Simulation summary

amorphous multicomponent oxide with In, Ga and Zn cations in a mole ratio of 4:2:3, O atom (of a hydroxyl; neighbours Ga at 1.89 Å (which has 5 O), Zn at 1.93 Å (4 O); H at 0.995 Å; 0.99 Å from the defect) at interstitial H (charge +1; as a hydroxyl; nearest metals Ga at 2.3 Å, Zn at 2.4 Å, Ga at 2.8 Å, In at 3.1 Å and Zn at 3.2 Å); r²SCAN (remark: not checked against measurements; a learned potential made the glass; without the cell's charged background, about 0.2 eV higher per unit of positive charge; with the core hole its sign may differ); O 1s BE shift (initial state only) vs. mean O BE of the defect-free film: 0.68 eV; defect-induced initial-state shift in the O 1s binding energy of the same atom: 0.63 eV